Computed values

We ran r2SCAN+rVV10 on the (0001) surface of Sc6In5S11 [P-3m1] and found that its surface formation energy is 0.21 J m⁻². We ran DFT-r2SCAN on the (10-10) surface of Hf5Sb3 [P63/mcm] and found that its surface formation energy is 1.13 J m⁻². When Cs2PdAuI5(100) surface [P4/mmm] is calculated with DFT-r2SCAN (remark: perhaps lowered by a distortion), the surface formation energy is 0.08 J m⁻². When Li12Mg3Hf2Zr7N18(010) surface [C2/m] is calculated with DFT-r2SCAN, the surface formation energy is 2.16 J m⁻². When Hf9W4S(11-20) surface [P6_3/mmc] is calculated with DFT-r2SCAN, the surface formation energy is 1.98 J m⁻². When scheelite strontium tungstate(101) surface is calculated with r2SCAN+rVV10, the surface formation energy is 0.83 J m⁻². When the (010) surface of Rb2AgVSe4 [Fddd] is calculated with r2SCAN+rVV10 (remark: perhaps lowered by a distortion), the surface formation energy is 0.16 J m⁻². When the (100) surface of SnSiO4 [I41md] is calculated with DFT-r2SCAN, the surface formation energy is 1.10 J m⁻². When C51O(10-11) surface [R3] is calculated with DFT-r2SCAN (remark: may be polar), the surface formation energy is 3.97 J m⁻². We ran DFT-r2SCAN on Mo2Ga2C(20-21) surface [P6_3/mmc] and found that its surface formation energy is 1.69 J m⁻². When SiSbH(10-10) surface [P-3m1] is calculated with r2SCAN+D4, the surface formation energy is 0.27 J m⁻². When the (001) surface of Ta2S [P4/nmm] is calculated with vdW-DF3-opt2, the surface formation energy is 0.35 J m⁻². We ran DFT-r2SCAN on the (011) surface of YHO [Pnma] and found that its surface formation energy is 0.81 J m⁻². When the (110) surface of KTiO(OH)3 [P213] is calculated with DFT-r2SCAN, the surface formation energy is 0.19 J m⁻². We ran r2SCAN+rVV10 on the (101) surface of Mg4Sn11Te16 [P4/mmm] and found that its surface formation energy is 0.38 J m⁻². When the (110) surface of Y5Os4Ge10 [P4/mbm] is calculated with DFT-r2SCAN, the surface formation energy is 1.33 J m⁻². When the (11-1) surface of RhPd6Ag7Zn6 [Cm] is calculated with DFT-r2SCAN, the surface formation energy is 1.16 J m⁻². We ran DFT-PBEsol on ZrNbNi6(010) surface [Pmm2] (nonmagnetic calculation) and found that its surface formation energy is 2.58 J m⁻². We ran r2SCAN+rVV10 on the (100) surface of As23Te2S24Br23 [P1] and found that its surface formation energy is 0.19 J m⁻². When Pt3AgSn6(0001) surface [P-3m1] is calculated with DFT-r2SCAN (remark: perhaps lowered by a distortion), the surface formation energy is 0.40 J m⁻². When Nd3Ni2In2Sn5(110) surface [Cmmm] (nonmagnetic calculation) is calculated with DFT-r2SCAN, the surface formation energy is 0.85 J m⁻². We ran r2SCAN+rVV10 on the (110) surface of CdSiP2 [Pna21] (remark: may be polar) and found that its surface formation energy is 0.93 J m⁻². When ordered W0.5Mo0.5O3(100) surface [P2_1] is calculated with DFT-r2SCAN, the surface formation energy is 0.69 J m⁻². When a (20-1)-oriented surface of lutetium pyrosilicate (Lu2Si2O7) [C2/m] is calculated with r2SCAN+rVV10, the surface formation energy is 1.47 J m⁻².